Computed values

When Ni1 Ru1 Si4(101) surface (space group P4/mmm, no. 123) (9.5 Å thick film) is calculated with MACE-MPA-0 (machine-learned potential), the specific surface energy is 1.15 J m-2.

We ran MACE-MPA-0+D3(BJ) (machine-learned potential) on Ca3 O4 Sr1(010) surface (space group C2/m, no. 12) (3.4 Å thick film) and found that its specific surface energy is 1.38 J m-2.

When S4 Se1 Zn5(11-20) surface (space group R3m, no. 160) (3.9 Å thick film) is calculated with PET-MAD-S 1.6 (machine-learned potential), the specific surface energy is 0.42 J m-2.

We ran GGA-PBE on the (001) surface of NiB (space group Cmcm) (7.5 Å film) and found that its specific surface energy is 2.52 J m-2.

We ran CHGNet 0.3.0 (machine-learned potential) on Mg1 Se2 Zn1(110) surface (space group P4/mmm, no. 123) (13.6 Å thick film) and found that its specific surface energy is 0.12 J m-2.

When N2 Sc1 Y1(110) surface (space group P4/mmm, no. 123) (11.8 Å thick film) is calculated with GGA-PBE, the specific surface energy is 0.91 J m-2.

We ran SevenNet-0 (machine-learned potential) on B1 YN(110) surface (3.5 Å thick film) and found that its specific surface energy is 1.38 J m-2.

When the (110) surface of DyLaCdZn (space group F-43m) (5.2 Å film) is calculated with LDA, the specific surface energy is 0.97 J m-2.

When Ge1 Mg1 O3(001) surface (space group C2/m, no. 12) (6.2 Å thick film) is calculated with GGA-PBEsol, the specific surface energy is 0.63 J m-2.

We ran LDA on Al5 In2(100) surface (space group C2/m, no. 12) (13.4 Å thick film) and found that its specific surface energy is 0.94 J m-2.

We ran LDA on the (10-10) surface of ZrTiN2 (space group R-3m) (4.5 Å film) and found that its specific surface energy is 3.23 J m-2.

When the (10-10) surface of wurtzite ZnO (space group P63mc) (11.2 Å film) is calculated with LDA, the specific surface energy is 1.42 J m-2.

We ran PET-OMAD-S (machine-learned potential) on ullmannite-type PdSbS(001) surface (space group P2<sub>1</sub>3, no. 198) (6.3 Å thick film) and found that its specific surface energy is 0.56 J m-2.

When the (100) surface of stishovite (SiO2) (space group P42/mnm) (10.6 Å film) is calculated with PBE+D3 (remark: doubtful: it includes the strain energy of another functional's geometry), the specific surface energy is 1.33 J m-2. As measured, SiO2 (amorphous) has a mean surface energy of 0.27 J/m² (surface enthalpy).

We ran r²SCAN on Cd3 Se1 Te2(010) surface (space group Imm2, no. 44) (6.7 Å thick film) and found that its specific surface energy is 0.30 J m-2.

We ran GGA-PBEsol on Al1 In2 P3(010) surface (space group Cc, no. 9) (10.5 Å thick film) and found that its specific surface energy is 0.68 J m-2.

When Ag1 Bi1 S1(010) surface (space group Pnma, no. 62) (4.4 Å thick film) is calculated with GGA-PBE, the specific surface energy is 0.21 J m-2.

When La1 Mn1 Ru1 Si2(100) surface (space group I-4m2, no. 119) (4.1 Å thick film) is calculated with GGA-PBEsol, the specific surface energy is 1.96 J m-2.

When the (100) surface of Mg5Zn2O7 (space group C2/m) (9.4 Å film) is calculated with MACE-MPA-0 (machine-learned potential), the specific surface energy is 1.11 J m-2.

We ran WC on the (0001) surface of Fe3Sn (space group P63/mmc) (4.3 Å film) (remark: doubtful: it includes the strain energy of another functional's geometry) and found that its specific surface energy is 1.73 J m-2.

When the (11-20) surface of LaCoO3 (space group R-3c) (8.1 Å film) is calculated with GGA-PBEsol, the specific surface energy is 1.27 J m-2.

We ran GGA-PBE on Al1 N3 Sc2(110) surface (space group I4/mmm, no. 139) (8.8 Å thick film) and found that its specific surface energy is 0.97 J m-2.

We ran LDA on Mg1 O2 Zn1(010) surface (space group Cm, no. 8) (8.2 Å thick film) and found that its specific surface energy is 1.63 J m-2.

We ran MACE-MPA-0 (machine-learned potential) on Ir1 O4 Rh1(010) surface (space group Cmmm, no. 65) (6.4 Å thick film) and found that its specific surface energy is 0.74 J m-2.

When the (10-10) surface of TaMn2 (space group P63/mmc) (12.3 Å film) is calculated with r²SCAN (remark: doubtful: it includes the strain energy of another functional's geometry), the specific surface energy is 3.41 J m-2.

We ran RPBE on Ge1 O4 Si1(001) surface (space group P2<sub>1</sub>, no. 4) (21.1 Å thick film) (remark: doubtful: it includes the strain energy of another functional's geometry) and found that its specific surface energy is 1.32 J m-2.

When As2 Hf3 S3(10-10) surface (space group P-62m, no. 189) (18.6 Å thick film) is calculated with PW91 (remark: doubtful: it includes the strain energy of another functional's geometry), the specific surface energy is 1.39 J m-2.

When Cd2 Se2 Sn1 Te1(11-20) surface (space group P-3m1, no. 164) (8.3 Å thick film) is calculated with LDA (remark: doubtful: it includes the strain energy of another functional's geometry), the specific surface energy is 0.48 J m-2.

When Al1 N1(110) surface (space group F-43m, no. 216) (7.8 Å thick film) is calculated with GGA-PBEsol (remark: doubtful: it includes the strain energy of another functional's geometry), the specific surface energy is 2.40 J m-2.

When the (11-20) surface of TiAl (space group P-6m2) (7.2 Å film) is calculated with GGA-PBE, the specific surface energy is 1.51 J m-2.

When Ge1 N4 Si2(010) surface (space group P2<sub>1</sub>/m, no. 11) (5.9 Å thick film) is calculated with GGA-PBEsol, the specific surface energy is 2.52 J m-2.

When O2 Rh1(110) surface (space group P4<sub>2</sub>/mnm, no. 136) (9.5 Å thick film) is calculated with MACE-MPA-0 (machine-learned potential), the specific surface energy is 0.83 J m-2.